amorphous Ga-Zn-O with Ga:Zn = 1:5, O atom (bonded to 1 Ga and 3 Zn at 1.85 to 2.33 Å), pristine structure from quench run 7 by LAK on r²SCAN geometries (remark: such values missed their lab check; a learned potential made the glass) => quadrupole coupling C_Q of ¹⁷O -3.22 MHz
Ga at the Al site near the Al0.25Ga0.75N(0001) interface with Al2O3 on top, 1.7 Å into the amorphous Al2O3 from interface 1, the Ga face, (0001), of Al0.25Ga0.75N against Al2O3, at a site bonded to 5 O, Fermi level at the VBM of Al0.25Ga0.75N, against α-Ga and fcc Al by HISS (remark: one site in one model; a hybrid's energy for a metal is a doubtful reference; not checked against measurements) => formation energy (charge 0) 2.82 eV, formation energy (charge -1) 8.23 eV, formation energy (charge -2) 12.44 eV
a-InGaZnO (In:Ga:Zn = 1:3:6), O atom (bonded to 1 In and 2 Ga; 3.53 Å from the defect) at an O vacancy holding one H (charge -1; as H on metal; the missing O was bonded to 1 In, 1 Ga and 2 Zn; nearest metals Zn at 1.9 Å, Zn at 2.0 Å, Ga at 2.0 Å, In at 2.2 Å and Zn at 2.8 Å) by LAK on r²SCAN geometries (remark: such values missed their lab check; a learned potential made the glass; it may ionize in a larger cell; metals trap two of the electrons, and in HSE06 such forms are almost never as stable as charge +1) => quadrupole coupling C_Q of ¹⁷O 3.96 MHz
Al(N(CH3)2) adsorbed on Al/Rh-terminated RhAl(110) precovered with 5.9 P per nm², 1.01 nm² cell by RPBE//rev-vdW-DF2 (remark: the same calculation in rev-vdW-DF2 missed its lab check on clean surfaces; the surface itself rearranges) => formation energy (against Al(s), CH4(g), NH3(g) and H2(g)) 0.91 eV, change in adsorption energy from the clean surface (positive if weaker) 0.15 eV
magnesia (MgO) in No. 225, H-Ti pair (H_i–Ti_Mg), charge 0, spin 1/2, about Cs symmetry, nucleus: O with 5 Mg at 2.11 to 2.12 Å and 1 Ti at 2.18 Å, 2.18 Å from the atom with the most spin by DFT-HSE06 => isotropic ¹⁷O hyperfine coupling a 1.60 MHz, axial ¹⁷O hyperfine coupling b (A∥ = a + 2b) -2.41 MHz, quadrupole coupling eQVzz/h of ¹⁷O -0.67 MHz, field-gradient asymmetry η 0.53, net spin on the atom (in its Voronoi cell) 0.019 electrons, net p spin on the atom (in its PAW sphere) 0.004 electrons
4H-carborundum, vanadium dopant on a Si site adjacent to a Sc dopant on a Si site, both on k sites of Si, spin moment 0 μB in charge state 0 and 1 μB in charge state -1, metastable in charge state 0 by DD-r²SCAN (remark: such values missed their lab check) => vertical emission energy if radiative (electron capture at charge 0) 1.43 eV, vertical photoionization energy (electron release from charge -1) 2.15 eV, vertical emission energy if radiative (hole capture at charge -1) 1.35 eV, vertical photoionization energy (hole release from charge 0) 2.07 eV
gaseous InH2(tBu), name: (tert-butyl)dihydridoindium by binary-encounter-Bethe (BEB) theory on G0W0 levels//ωB97X-D3(BJ) (remark: this method missed its lab check) => peak total electron-impact ionization cross section 17.4 Å²
Ta(NtBu)(NEt2)3 adsorbed on Ge(100)-(2×1), with one OH and one H on each dimer, and every OH on the same side of the row, molecularly adsorbed at 0.39 per nm² by rev-vdW-DF2//r²SCAN+rVV10 (remark: not checked against measurements; at best metastable, as a reacted form is lower in r2SCAN+rVV10) => adsorption energy (negative if bound) -1.01 eV